First-principles data

- Bi2Sb4Se6Te3, sheet: r²SCAN electron affinity (EA) 4.70 eV
- BiSb (R3m), (11-20) surface, 11.1 Å film: PBEsol+D3 electron affinity (EA) 4.43 eV
- WSe2, sheet: PBE electron affinity (EA) 3.40 eV
- monoclinic In3Se2S (Cm, #8), two-dimensional structure, number of layers: 1: rev-vdW-DF2 electron affinity (EA) 4.56 eV